{"compound": "trigonal HgSiN2", "space_group": "P3m1", "system": "(11-20) surface, 9.4 Å film", "method": "DFT-PBE", "remark": "doubtful: the cells may differ in a second way, such as a distortion that only some of them made, so their differences needn't come from the stated change", "VBM depth below vacuum [eV]": 5.31}
{"compound": "orthorhombic Sn2SiHfO8", "space_group": "Pmmm", "method": "DFT-PBEsol", "effective mass of electrons [m₀]": 0.28}
{"compound": "hexagonal trilithium phosphide", "space_group": "P63/mmc", "system": "(11-20) surface, 8.5 Å film", "method": "SevenNet-l3i5+D3(BJ) (machine-learned potential)", "E_surf [J m⁻²]": 1.15}
{"compound": "HfZr2N3", "space_group": "C2/m", "system": "(100) surface, 6.9 Å film", "method": "DFT-PBE", "⟨d_NN⟩ [Å]": 2.213, "slab thickness between the outermost nuclei [Å]": 4.764, "shortest nearest-neighbor distance [Å]": 2.147}
{"compound": "monoclinic FeCo2NiB2", "space_group": "Cm", "system": "neutral antisite cobalt on the nickel sublattice (Co_Ni), 36-atom cell", "method": "DFT-PBEsol", "average displacement of first-nearest-neighbor atoms away from the defect site [Å]": -0.004, "maximum displacement of a host atom from its unrelaxed position [Å]": 0.023}
{"compound": "tetragonal AuCu2AsS4", "space_group": "P-42m", "method": "DFT-PBE", "V/N [Å³/atom]": 20.2}
{"compound": "orthorhombic SrCuO2", "system": "(001) surface, 4.0 Å film", "method": "DFT-PBE", "⟨d_NN⟩ [Å]": 2.000, "slab thickness between the outermost nuclei [Å]": 2.380, "shortest nearest-neighbor distance [Å]": 1.836}
{"compound": "monoclinic Mg3ZnO4", "space_group": "C2/m", "system": "substitutional indium on the zinc site (In_Zn), 1 in 4", "method": "DFT-PBE", "cell parameter a [Å]": 10.16, "lattice constant b [Å]": 3.057, "cell length c [Å]": 5.300, "average of the 6 shortest interatomic distances from the doping site [Å]": 2.256, "ΔV_atom/V_atom [%]": 4.068}
{"compound": "alpha-TiPt", "system": "(001) surface, 19.3 Å film", "method": "PW91", "DOS near E_F (about ±0.2 eV) [states/eV per atom]": 1.001}
{"compound": "rhombohedral Ge3Si", "space_group": "R3m", "method": "HSE06@PBE", "computed minimum vertical band gap [eV]": 1.077}
{"compound": "tetragonal barium tritelluride", "space_group": "P-421m", "system": "(100) surface, 4.0 Å film", "method": "DFT-PBEsol", "E_surf [J m⁻²]": 0.39}
{"compound": "Y2TaNbO8", "space_group": "C2", "method": "DFT-PBEsol", "mean high-frequency relative permittivity": 4.817, "directionally averaged long-wavelength refractive index": 2.195}